Simulation summary

[DFT (r2SCAN)] wurtzite InN in P63mc: nearest-neighbor N–In distance (3 In atoms) = 2.16 Å, N–In stretching force constant for the 3 nearest In neighbors = 7.0 eV/Å², 4th shortest N–In interatomic distance = 2.17 Å, spring constant along the line from nitrogen to the 4th closest indium atom = 6.5 eV/Å²